crystal & space group & case & method & result & observed \\
\hline
L12 scandium trialuminide & - & biaxially strained by +2.4% in the (111) plane & DFT (PBE) & volume 18 Å³ per atom & - \\
MoB & P-6m2 & - & DFT (PBEsol) & energy of formation 0.0 eV per atom & MoB (phase not stated): formation enthalpy = -21 kcal/mol (298 K) \\
zinc telluride & - & - & GW (G₀W₀@PBE) & calculated band gap 2.3 eV & band gap = 2.25 eV (cubic, 300 K) \\
aluminum arsenide & - & +1% strain along the [001] axis, no transverse cell relaxation & GW (G₀W₀@PBE) & calculated smallest direct gap 2.856 eV & unstrained AlAs (zincblende, F-43m): smallest direct gap = 2.95 eV (300 K) \\
B2 CuPd & - & - & MACE-MPA-0 (machine-learned potential) & bulk modulus 144 GPa & - \\
AlB2-type TaB2 & P6/mmm & - & DFT (PBEsol) & resistivity times mean free path, ρλ (in the basal plane) 5.866 10⁻¹⁶ Ω m²; resistivity times mean free path, ρλ (along c) 5.668 10⁻¹⁶ Ω m² & - \\
AuCd & P63/mmc & on the lattice of AuSn & DFT (PBE) & density of states within about 0.2 eV of the Fermi level 0.267 states/eV per atom; mean Fermi velocity 11.16 10⁵ m/s & - \\
sodium zinc arsenide NaZnAs & No. 129 & biaxially strained by -0.75% in the (001) plane & PET-MAD-S 1.6+D3(BJ) (machine-learned potential) & energy relative to the unstrained cell 0.755 meV/atom; mean in-plane stress, positive in tension -0.854 GPa & - \\